Simulation summary

VSb6O12 (R-3)
functional: r2SCAN, with independent particles
film's extinction coefficient k at 365 nm: 0.56
film's refractive index n at 365 nm: 2.54

YPt2Al2 (I4/mmm)
functional: r2SCAN, with independent particles
film's extinction coefficient k at 365 nm: 1.94
film's refractive index n at 365 nm: 2.19

Zr3Tc2Ga (P4/mmm)
functional: r2SCAN, with independent particles
film's extinction coefficient k at 365 nm: 3.45
film's refractive index n at 365 nm: 3.39

MnP-type MoAs (Pnma)
functional: r2SCAN, with independent particles
film's extinction coefficient k at 365 nm: 2.38
film's refractive index n at 365 nm: 3.32

LaNiTeO6 (C2)
functional: r2SCAN with the gap of HSE06, with independent particles
film's extinction coefficient k at 365 nm: 0.05
film's refractive index n at 365 nm: 2.25

Ag3TiTe4 (Cmmm)
functional: r2SCAN+rVV10, with independent particles
film's extinction coefficient k at 365 nm: 1.99
film's refractive index n at 365 nm: 2.50

Mg2Pd5Al (Pbam)
functional: r2SCAN, with independent particles
film's extinction coefficient k at 365 nm: 2.45
film's refractive index n at 365 nm: 1.47

ScPd4Al3 (R-3m)
functional: r2SCAN, with independent particles
film's extinction coefficient k at 365 nm: 1.90
film's refractive index n at 365 nm: 2.16